Calculated properties

Q: What does r2SCAN meta-GGA give for the (11-20) surface of KAu5 [P6/mmm]?
A: The surface energy is 0.8 J/m².

Q: What does r²SCAN+U give for the (011) surface plane of CaMnAlF₇ [P2/m]?
A: The ionization potential is 6.3 eV.

Task: estimate the r2SCAN meta-GGA result for CeHf₇O₁₆ [P1].
Answer: net moment 0.0 μB per atom

Q: What does G0W0@r²SCAN give for ZrSnGe₂Se₆ [P312] (start: r²SCAN, carriers: holes)?
A: The hole mass by G0W0, in the lightest direction is 0.44 mₑ, the hole mass by G0W0, in the heaviest direction is 0.86 mₑ, the assured density-of-states mass of the holes by G0W0 is 1.96 mₑ, the complexity factor of the holes by G0W0 is 7.2 and the assured complexity factor of the holes by G0W0 is 7.2.

Q: What does r2SCAN meta-GGA give for Hf₄CuAl₄C₇ [R3̄m]?
A: The volume is 12 Å³ per atom.

Q: What does r2SCAN meta-GGA give for La₄Ti₃O₁₂ [R3̄]?
A: The net moment is 0.0 μB per atom.

Q: What does r²SCAN+rVV10 give for the (100) surface plane of TiNiSb [F4̄3m]?
A: The work function is 4.1 eV.

Task: estimate the r2SCAN meta-GGA result for CaTa₂N₄ [C2/m].
Answer: density 8.03 g/cm³, energy above competing phases 45 meV/atom and cohesive energy 6.66 eV/atom

Task: estimate the r2SCAN meta-GGA result for Ba₅Nb₅O₁₄ [P2/m].
Answer: energy of formation -3.0 eV per atom

Task: estimate the r²SCAN+D4, from the elastic constants result for WSeS [P3̄m1].
Answer: longitudinal sound speed of a polycrystal 3.32 km/s, shear sound speed of a polycrystal 1.91 km/s and Debye temperature from the elastic constants 173 K

Task: estimate the r²SCAN+rVV10 result for MgGa₂SiP₄ [I4̄2m] (temperature: 300).
Answer: lattice thermal conductivity along c at 300 K by the Boltzmann equation in r2SCAN 27.20 W/(m K)

Q: What does r2SCAN meta-GGA give for RbAlSi₇P₂ [P2₁/m] (temperature: 300)?
A: The lattice thermal conductivity along c at 300 K by the Boltzmann equation in r2SCAN is 2.98 W/(m K).

Q: What does r²SCAN+rVV10 give for Mg(OH)Br [P3̄m1]?
A: The shear modulus is 19 GPa and the Young's modulus is 48 GPa.

Q: What does r²SCAN with the gap of HSE06, with independent particles give for LaB₃O₆ [Cc]?
A: The highest principal long-wave refractive index is 1.82 and the energy of the single oscillator that stands for its dispersion is 14.0 eV.

Q: What does r2SCAN meta-GGA give for the (112̄0) surface plane of AlSi₂C₂N [R3m]?
A: The surface energy is 2.8 J/m².

Q: What does Boltzmann equation in the hybrid HSE06 give for La₄O₄Se₂S [Amm2]?
A: The share of the lattice thermal conductivity that is tunnelling between modes in HSE06 at 300 K is 7.00 %, the ratio of the best direction's lattice thermal conductivity to the worst's at 300 K by the Boltzmann equation in HSE06 is 2.56, the lattice thermal conductivity in its worst direction at 300 K by the Boltzmann equation in HSE06 is 2.03 W/(m K), the mean width of the phonons, as a share of their frequency, in HSE06 at 300 K is 2.3 % and the mean lattice thermal conductivity at 300 K by the Boltzmann equation in HSE06 is 3.69 W/(m K).

Q: What does r²SCAN+U give for Cs3NiO3 [P21/c]?
A: The shear modulus is 11 GPa and the Young's modulus is 30 GPa.

Q: What does r2SCAN meta-GGA give for Tl₄Pb₂Bi [Immm]?
A: The root-mean-square Fermi velocity is 9.75 10⁵ m/s, the plasma frequency along a is 6.67 eV, the plasma frequency along b is 6.12 eV and the plasma frequency along c is 6.21 eV.

Task: estimate the r2SCAN meta-GGA result for Sc₃MnCo₄Ru₄Al₄ [P4̄3m].
Answer: bulk modulus 148 GPa

Q: What does phonons alone in r²SCAN, at 300 K give for YCuSi₂ [Cmcm]?
A: The mean free path of electrons at 300 K in r2SCAN is 13.1 nm.

Task: estimate the r2SCAN meta-GGA result for Mg5ZnSn6Sb12 [I-4].
Answer: volume 34 Å³ per atom

Q: What does HSE06 hybrid DFT give for orthorhombic WO2 [Pnma] (temperature: 300)?
A: The lattice thermal conductivity in its best direction at 300 K by the Boltzmann equation in HSE06 is 33.18 W/(m K), the mean lattice thermal conductivity with one isotope of each element at 300 K by the Boltzmann equation in HSE06 is 29.96 W/(m K), the share of the heat-carrying phonons' scattering that is by four-phonon collisions at 300 K by the Boltzmann equation in HSE06 is 1.4 %, the free path beyond which half of the heat is carried at 300 K by the Boltzmann equation in HSE06 is 161.4 nm, the lattice thermal conductivity along a at 300 K by the Boltzmann equation in HSE06 is 33.18 W/(m K) and the lattice thermal conductivity along b at 300 K by the Boltzmann equation in HSE06 is 32.01 W/(m K).

Q: What does r²SCAN, Reuss's bound at 300 K give for KNa₄Ca₄(AsO₄)₄F [I4̄]?
A: The Reuss bulk modulus at 300 K by r2SCAN is 63.6 GPa.

Q: What does r2SCAN meta-GGA give for Ag₃Au₂In [R32]?
A: The energy of formation is -0.1 eV per atom.

Q: What does r²SCAN+rVV10 give for BaGe₂PN₅ [P2₁2₁2₁]?
A: The calculated band gap is 3.2 eV.

Task: estimate the r2SCAN meta-GGA result for CsCo2S2 [I4/mmm].
Answer: energy of formation -0.7 eV per atom

Q: What does G0W0@r²SCAN, before the exciton give for La2Ti4O11 [P63]?
A: The calculated band gap by G0W0, before the exciton is 3.90 eV.

Q: What does r²SCAN+rVV10 give for Cu3ZrTeI5 [P31]?
A: The density is 5.57 g/cm³, the energy above competing phases is 55 meV/atom and the cohesive energy is 3.35 eV/atom.

Task: estimate the r2SCAN meta-GGA result for Au₅Si₃ [C2] (remark: with spin-orbit coupling).
Answer: energy above competing phases 61 meV/atom

Task: estimate the r2SCAN meta-GGA result for CaDy₂Ta₂WN₆ [Cmcm].
Answer: energy of formation -1.5 eV per atom

Q: What does r²SCAN+rVV10 give for KAu₃SnSi₂Te₆ [P312] (temperature: 300)?
A: The lattice thermal conductivity along c at 300 K by the Boltzmann equation in r2SCAN is 0.65 W/(m K).

Q: What does isotropic Eliashberg theory in PBEsol give for V₅WSi₂ [P4̄m2]?
A: The superconducting temperature by isotropic Eliashberg theory is 23.4 K.